{"compound": "CuInP2S6-type monolayer of AgBiP2Se6", "system": "P up, relaxed from a polar starting geometry", "method": "r2SCAN+rVV10", "lattice constant [Å]": 6.661}
{"compound": "a CuInP2S6-type monolayer of AgSbP2S6", "system": "relaxed from a polar start", "method": "LDA", "remark": "not checked against measurements; another form is lower than the polar one", "lattice constant [Å]": 6.189, "thickness d (outermost atomic plane to outermost atomic plane) [Å]": 3.34, "OOP 2D polarization (positive when pointing up) [pC/m]": 1.38, "electrostatic potential difference (top vacuum minus bottom vacuum) [V]": 0.156}
{"compound": "bilayer of boron phosphide on WSSe (S-W-Se from the bottom) sliding from AbA Ba to AbA Cb stacking", "system": "stacking written from the bottom layer up, anion sites capitalized, lattice mismatch fully accommodated by strain", "method": "optB86b-vdW", "remark": "not checked against measurements", "lattice constant [Å]": 3.221, "change in the electrostatic potential offset (upper vacuum plateau minus lower) [mV]": 87.8, "switchable P_2D (half the absolute change in vertical dipole per area) [pC/m]": 0.389}
{"compound": "parallel bilayer of GaSe-type GaTe sliding from AbbA BccB to AbbA CaaC stacking", "system": "stacking sequence read from the bottom up, capital letters denote anions", "method": "LDA", "remark": "not checked against measurements", "lattice const. (fixed to the 1L value) [Å]": 4.012, "change in the electrostatic potential offset (upper vacuum plateau minus lower) [mV]": 121.1, "switchable P_2D (half the absolute change in vertical dipole per area) [pC/m]": 0.536, "sliding energy barrier [meV per unit cell]": 22.21, "sliding energy barrier per unit area [meV/Å^2]": 1.593, "critical shear stress for interlayer sliding [MPa]": 351}
{"compound": "parallel bilayer of CdI2-type ZnBr2 on HfSe2 sliding from AbC AbC to AbC BcA stacking", "system": "stacking written from the bottom layer up, anion sites capitalized, lattice mismatch fully accommodated by strain", "method": "rev-vdW-DF2", "remark": "not checked against measurements", "lattice constant [Å]": 3.738, "change in the electrostatic potential offset (upper vacuum plateau minus lower) [mV]": -47.2, "switchable P_2D (half the absolute change in vertical dipole per area) [pC/m]": 0.209}
{"compound": "antiparallel bilayer of GaSe-type AlSe on GaSe sliding from AbbA BaaB to AbbA CbbC stacking", "system": "stacking written from the bottom layer up, anion sites capitalized, lattice mismatch fully accommodated by strain", "method": "LDA", "remark": "not checked against measurements", "lattice constant [Å]": 3.701, "change in the electrostatic potential offset (upper vacuum plateau minus lower) [mV]": 28.0, "switchable P_2D (half the absolute change in vertical dipole per area) [pC/m]": 0.124, "sliding barrier height leaving AbbA BaaB stacking [meV per unit cell]": 13.91, "sliding barrier per area (out of AbbA BaaB stacking) [meV/Å²]": 1.173, "interlayer slip barrier out of AbbA CbbC stacking [meV per unit cell]": 11.37}
{"compound": "CuInP2S6-type monolayer of CuBiP2S6", "system": "P up, relaxed from a polar starting geometry", "method": "PBEsol", "remark": "not checked against measurements", "lattice constant [Å]": 6.203, "thickness d (outermost atomic plane to outermost atomic plane) [Å]": 3.43, "OOP 2D polarization (positive when pointing up) [pC/m]": 2.42, "electrostatic potential difference (top vacuum minus bottom vacuum) [V]": 0.273}
{"compound": "α-In2Se3-like monolayer In2Te3", "system": "polar starting point (bottom metal in tetrahedra, top metal in octahedra), relaxed", "method": "r2SCAN", "remark": "not checked against measurements", "lattice constant [Å]": 4.356, "thickness d (outermost atomic plane to outermost atomic plane) [Å]": 7.33, "Δz of the middle anion above the metals' average [Å]": 0.462, "OOP 2D polarization (positive when pointing up) [pC/m]": -8.75, "electrostatic potential difference (top vacuum minus bottom vacuum) [V]": -0.988}
{"compound": "HfSSe (Se-Hf-S from the bottom) on ZrS2 bilayer sliding from AbC AbC to AbC BcA stacking", "system": "stacking written from the bottom layer up, anion sites capitalized, lattice mismatch fully accommodated by strain", "method": "r2SCAN+rVV10", "remark": "not checked against measurements", "lattice constant [Å]": 3.682, "ZrS2 layer biaxial strain [%]": 0.14, "equibiaxial strain of the HfSSe layer, stacked Se-Hf-S from the bottom [%]": -0.14, "magnitude of the electrostatic potential drop across a lone HfSSe layer on this lattice [V]": 0.052, "change in the electrostatic potential offset (upper vacuum plateau minus lower) [mV]": 16.8, "switchable P_2D (half the absolute change in vertical dipole per area) [pC/m]": 0.074}
{"compound": "bilayer of GaSe-type Ga2SeTe (Se-Ga-Ga-Te from the bottom) on SnSe2 sliding from AbC AbbA to AbC BccB stacking", "system": "stacking written from the bottom layer up, anion sites capitalized, lattice mismatch fully accommodated by strain", "method": "optB86b-vdW", "remark": "not checked against measurements", "lattice constant [Å]": 3.883}
{"compound": "bilayer of BiTeBr (Te-Bi-Br from the bottom) on BiTeBr (Br-Bi-Te from the bottom) sliding from AcB CaB to AcB AbC stacking", "system": "stacking sequence read from the bottom up, capital letters denote anions", "method": "r2SCAN+rVV10", "remark": "not checked against measurements", "lattice const. (fixed to the 1L value) [Å]": 4.276, "magnitude of the electrostatic potential drop across a lone BiTeBr layer on this lattice [V]": 0.798, "change in the electrostatic potential offset (upper vacuum plateau minus lower) [mV]": 66.0, "switchable P_2D (half the absolute change in vertical dipole per area) [pC/m]": 0.292, "interlayer binding energy [meV/Å^2]": 15.03, "sliding energy barrier [meV per unit cell]": 22.35}
{"compound": "4-layer GaS with stacking sequence AbbA-BccB-CaaC-AccA", "system": "stacking sequence read from the bottom up, capital letters denote anions", "method": "optB86b-vdW", "remark": "not checked against measurements", "lattice const. (fixed to the 1L value) [Å]": 3.592, "electrostatic potential difference (vacuum above minus vacuum below) [mV]": -30.8, "OOP 2D polarization (positive when pointing up) [pC/m]": -0.273}
{"compound": "bilayer of GaSe-type Ga2SSe (S-Ga-Ga-Se from the bottom) on GaSe sliding from AbbA BccB to AbbA CaaC stacking", "system": "stacking written from the bottom layer up, anion sites capitalized, lattice mismatch fully accommodated by strain", "method": "LDA", "remark": "not checked against measurements", "lattice constant [Å]": 3.662, "change in the electrostatic potential offset (upper vacuum plateau minus lower) [mV]": 43.3, "switchable P_2D (half the absolute change in vertical dipole per area) [pC/m]": 0.191, "sliding barrier (out of AbbA BccB stacking) [meV per unit cell]": 16.31, "sliding barrier per area (out of AbbA BccB stacking) [meV/Å²]": 1.404, "sliding barrier (out of AbbA CaaC stacking) [meV per unit cell]": 13.37}